Calculated properties

IrW, (110) thin film, about 8 Å thick ({100} on the underlying cubic axes), with Ni for the outermost Ir / DFT (LDA) / work function φ: 4.55 eV
cubic AlCoSi (F-43m), neutral Co antisite on the Al site (CoAl), 24-atom cell / HISS / density of states within about 0.4 eV of the Fermi energy: 0.339 states/eV per atom
Pd7InSb2As2 (C2/m), P substituting for As, 1 in 8 / hybrid DFT (HSE06) (remark: doubtful: it includes the strain energy of another functional's geometry) / substitution energy: -0.15 eV
monoclinic InAgSeSO8 (Cm) / DFT (r2SCAN) / E_form: -1.18 eV/atom
orthorhombic ZrGe3 (Cmcm), (001) face, 11.5 Å film / DFT (r2SCAN) / mean NN distance: 2.569 Å / distance between the top and bottom atomic planes of the slab: 9.864 Å / shortest interatomic distance: 2.461 Å
tetragonal Ga5ZnO8 (I-4m2) / DFT (LDA) / density of states within about 0.4 eV of the Fermi energy: 0.081 states/eV per atom
tetragonal SnMg2SiAs4 (I-4) / hybrid DFT (HSE06) / computed width of the largest electronic gap close to EF: 1.911 eV / computed highest occupied to lowest unoccupied eigenvalue gap: 1.911 eV
chalcopyrite CuInS2 (I-42d), Se substituting for Cu, 1 in 8 / r2SCAN+D4 / substitution energy: 2.44 eV